Simulation summary

formula; symmetry; theory; elastic tensor component C13 [GPa]; elastic tensor component C33 [GPa]; elastic tensor component C44 [GPa]; polycrystalline Poisson's ratio ν (Hill average); longitudinal sound speed in the polycrystalline material [km s⁻¹]; transverse wave speed cT in a polycrystalline solid [km s⁻¹]
ZnIn4P4Se; R3m; PBEsol; 37.56; 120.2; 26.78; 0.296; 4.687; 2.523
Cd2RbBO3Br2; #155; PBEsol; 16.31; 21.81; 3.91; 0.353; 3.083; 1.470
Zn4BeSSe4; #160; HSE06; 38.23; 132.9; 29.11; 0.289; 4.807; 2.617
Zn3Se2Te; P3m1; optPBE-vdW; 27.98; 93.43; 20.27; 0.294; 3.955; 2.135